1. monoclinic Au3GaSbBi (P2_1/m), same cell size and shape as Au3InSbBi: HSE06 hybrid DFT theoretical band gap 0.00 eV